Within r²SCAN, Mn diffusion along the Σ27 (115)[1-10] symmetric tilt grain boundary in fcc Cu (remark: this method missed its lab check; may depend on the cell's width) is found to have a migration activation energy E_m of interstitial(cy) Mn parallel to [55-2] of 1.17 eV.